Computed values

PBEsol on HSE06 geometries predicts that the complex formed by N substituting for O and an O vacancy defect (NO–VO) in ZnGaInO4 in #10 (Ga and Zn ordered in rows, charge 0, spin 1/2, on the O site with 2 Ga and 2 Zn at a mean 1.99 Å and the O site with 2 Ga and 2 Zn at a mean 2.03 Å, about C1 symmetry, nucleus: In with 6 O at 2.14 to 2.22 Å, 3.6 Å from the atom with the most spin) (remark: this charge is never the stable one) has a site spin magnetisation (Voronoi-cell integration) of 0.005 electrons.
DFT-HSE06 gives Cl in an interstitial position (Cl_i) in cubic diamond (C) (in the q = +1 charge state) (remark: from a small supercell, whose images affect the defect strongly) an on-site force constant of Cl along the softest direction of 18.2 eV/Å², an on-site force constant of Cl along the intermediate principal axis of 56.4 eV/Å² and a maximum principal value of the onsite force-constant tensor Φii of the chlorine atom of 124 eV/Å².
DFT-PBEsol gives Rh-vacancy-assisted migration of Rh-site Sn in Rh (path: the lowest for long-range travel) (remark: this method missed its lab check) a ΔVm (> 0 if the migration barrier rises under compression) of 2.8 Å³, a strain derivative of the migration barrier for biaxial strain in the (111) plane (tensile positive), minimum over orientations of -93 meV/%, a maximum ∂Em/∂ε_biax over orientations, (111) plane, tensile strain positive of -61 meV/%, a lower limit over orientations of the slope of hopping barrier versus tensile strain, uniaxial loading along [100] of -143 meV/% and a largest (most positive) strain coefficient of the migration energy among orientations, under uniaxial tension along [100] of 57 meV/%.
DFT-PBEsol predicts that the band of the Ge-Si stretch of SiH3 bonded to Ge (2 modes per cell) at the reacting site after the step Si2H6(g) → SiH3* + SiH3* (at the two atoms of one dimer (bare Ge and bare Ge)) on Si(001)-2×1 with all other surface sites capped by H (computational cell 2.4 nm² in area) (remark: not checked against measurements; the product may have lower forms; rough, from few k-points) has a sum of the two in-plane components of the infrared intensity per cell of 0.6 km/mol.